Computed values

Formula	Symmetry	System	Functional	Result	measured
Bi2NOF11	P1	-	r²SCAN+rVV10	shear modulus 11 GPa; Young modulus 28 GPa	-
paraelectric LiTaO3	-	-	r²SCANh	enthalpy of formation -2.94 eV/atom	LiTaO3 (hexagonal, R3c): formation enthalpy = -2.9418 eV/atom (298 K)
silver cadmium oxide AgCd4O4	I4/m	(001) slab	PBEsol	work function 4.21 eV	-
magnesium beryllium hydride MgBe2H6	P-31m	-	HSE06	net magnetization 0.00 μ_B/atom	-
cobalt aluminum silicide Co3AlSi5	Imm2	(021) slab, spin polarisation off	r2SCAN	E_surf 1.86 J m⁻²	-
lanthanum aluminum nitride LaAlN2	P212121	-	PBEsol	shear modulus 59 GPa; Young modulus 155 GPa	-
Mg4B6O12Te	I-43m	-	r2SCAN	computed energy gap 5.81 eV	-
sodium bismuth indium selenide Na2BiInSe4	P2/c	-	r2SCAN	density 5.60 g cm⁻³; E_compound − E_competing phases 53 meV per atom; cohesive energy per atom 3.00 eV/atom	-
InSiPS	Pmn21	-	r²SCAN+rVV10	density 4.12 g cm⁻³; E_compound − E_competing phases 118 meV per atom; cohesive energy per atom 3.86 eV/atom	-
aluminum tin telluride Al2SnTe	I-42d	-	HSE06	cell volume per atom 30.3 Å3/atom	-
LaCu2O4	Cmmm	-	r2SCAN	shear modulus 45 GPa; Young modulus 120 GPa	-
actinium platinum arsenide AcPtAs	P213	-	r2SCAN	K0 88 GPa	-